Q: What does HSE06 on r²SCAN+rVV10 geometries give for a freestanding (101)-oriented HfO2 thin film 8 cation layers thick, cut from the ferroelectric orthorhombic Pca2_1 phase (polar axis c, at +1.5% biaxial strain, bare) (remark: not checked against measurements; it may have no barrier to the lower form; only metastable)?
A: The vacuum level difference between the polar faces (positive minus negative) is -2.23 eV.

Q: What does PBEsol on r²SCAN+rVV10 geometries give for a freestanding (101)-oriented Hf0.5Zr0.5O2 thin film 8 cation layers thick, cut from the ferroelectric orthorhombic Pca2_1 phase (polar axis c, Hf and Zr in alternate planes, in-plane lattice relaxed, with areas as cut, with 1 × (OH⁻ added on the positive face and H⁺ added on the negative face) per 37 Å² cell) (remark: not checked against measurements; sensitive to the arrangement of H)?
A: The vacuum level difference between the polar faces (positive minus negative) is -0.07 eV.